Calculated properties

r²SCAN run on BaCu2Ga (space group R-3m, No. 166) finished: average on-site force constant of Ba = 43 N/m, average on-site force constant of Cu = 81 N/m, average on-site force constant of Ga = 98 N/m
r²SCAN run on BaBe2(BO3)2 (space group Fddd, No. 70) finished: one-dimensional rms displacement of Ba atoms at 0 K = 0.039 Å, one-dimensional rms displacement of Be atoms at 0 K = 0.059 Å, one-dimensional rms displacement of B atoms at 0 K = 0.052 Å, one-dimensional rms displacement of O atoms at 0 K = 0.058 Å
r²SCAN and r²SCAN+rVV10 run on IrSF (space group P3m1, No. 156) finished: frequency of the highest polar LO mode = 473 cm-1
r²SCAN run on Ca2CrN3 (space group P-1, No. 2), at a temperature of 300 K finished: phonon thermal conductivity = 5.9 W m-1 K-1, lattice thermal conductivity κ_l in the absence of isotopic disorder = 5.9 W m-1 K-1, κ_ph with boundary scattering for 100 nm grains = 4.4 W m-1 K-1, lattice thermal diffusivity α_L = 2.6 mm²/s, C_V/V = 2.31 MJ/(m³ K), anharmonic linewidth/frequency (heat-capacity-weighted, %) = 1.8